DFT results

| Compound | Symmetry | Method | Hund's coupling J in the frontier d bands by constrained RPA [eV] | Ratio of the cost of moving an electron between two ions to its orbitals' spread by hopping | Ratio U/W of the frontier d bands by constrained RPA | Repulsion U in the frontier d bands by constrained RPA [eV] |
|---|---|---|---|---|---|---|
| LiTiO2 | I41/amd | constrained RPA (on r2SCAN's bands without spin) | 0.45 | 1.01 | 1.48 | 4.7 |
| BaVO3 | Pm-3m | constrained RPA (on r2SCAN's bands without spin) | 0.42 | 0.99 | 1.43 | 3.3 |
| VO2(M1) | P21/c | constrained RPA (on r2SCAN's bands without spin) | 0.44 | 1.07 | 0.59 | 3.5 |
| Sr7Ta4V2O21 | R32 | constrained RPA (on r2SCAN's bands without spin) | 0.41 | 1.32 | 2.57 | 3.4 |
| cubic SrVO3 | Pm-3m | constrained RPA (on r2SCAN's bands without spin) | 0.44 | 1.05 | 1.47 | 3.7 |